{"formula": "K10MgSc8GeS20", "sg": "P2/m", "xc": "r²SCANh", "volume per atom [Å³/atom]": 23}
{"formula": "VTeF", "sg": "Cmmm, no. 65", "xc": "r²SCAN+rVV10", "maximum local magnetic moment [Bohr magnetons]": 2.18, "Js [T]": 0.00, "modulus of the electron spin polarization P(EF) [%]": 0.00, "magnetic energy difference ΔE = E_other − EFM (lowest-energy other order) [meV per magnetic atom]": -55}
{"formula": "TbZrVO6", "sg": "P4/nmm, no. 129", "xc": "r²SCAN", "enthalpy of formation [eV atom⁻¹]": -3.2}
{"formula": "Cu4WO5", "sg": "Cm, no. 8", "xc": "r²SCAN", "volume per atom [Å³/atom]": 13}
{"formula": "Sc3In2N5", "sg": "R3m, no. 160", "xc": "r²SCAN", "volume per atom [Å³/atom]": 13}
{"formula": "LaMn2Ge2H", "sg": "I4mm", "xc": "r²SCAN", "theoretical band gap Eg [eV]": 0.0}
{"formula": "LuMn4Si3N", "sg": "Cmcm, no. 63", "xc": "r²SCAN", "enthalpy of formation [eV atom⁻¹]": -0.6}
{"formula": "NiCO3·5H2O", "sg": "P1", "xc": "r²SCAN+rVV10", "ρ [g/cc]": 2.17, "formation energy with respect to competing phases [meV atom⁻¹]": 32, "energy of cohesion [eV atom⁻¹]": 4.07}
{"formula": "Sc3Ga2", "sg": "Immm, no. 71", "xc": "r²SCAN", "enthalpy of formation [eV atom⁻¹]": -0.6}
{"formula": "CrSiTeO7", "sg": "P-1, no. 2", "xc": "r²SCAN+rVV10", "ρ [g/cc]": 4.77, "formation energy with respect to competing phases [meV atom⁻¹]": 52, "energy of cohesion [eV atom⁻¹]": 5.05, "total DOS at the Fermi energy [per eV per atom]": 0.07}
{"formula": "BaMgMoO5", "sg": "P-1, no. 2", "xc": "r²SCAN", "theoretical direct gap Eg^dir [eV]": 2.50}
{"formula": "SrAgAuGe", "sg": "Cmcm, no. 63", "xc": "r²SCAN", "volume per atom [Å³/atom]": 23}